DFT results

Formula & Symmetry & Method & Average distance from Eu to its 22 nearest neighbors [Å] \\
\hline
BaEuRu2Ir2Ge4 & C222, orthorhombic & PBEsol & 3.553 \\